First-principles data

Compound  Space group  Functional  Plasma frequency ω_p [eV]  r.m.s. Fermi speed [×10⁵ m/s]  ρλ [×10⁻¹⁶ Ω m²]  Smallest intraband plasma frequency [eV]  max. plasma freq. [eV]  ρλ product along the best axis [×10⁻¹⁶ Ω m²]
tetragonal Zr₂TiNbO  P4/mmm  r²SCAN  4.53  4.23  10.9  4.21  4.68  10.4